DFT results

individual Ir atom on the (110) surface of Al by r2SCAN+rVV10 (remark: the adatom is metastable, as it's lower once it enters or rearranges the surface) -> adatom–Al bond length (shortest) at the most stable site 2.32 angstrom, adatom z coordinate at its ground-state site, with the clean surface's topmost atom at z = 0 0.52 angstrom, absolute value of the Hirshfeld-projected spin moment on the adatom, most stable site 0.00 μB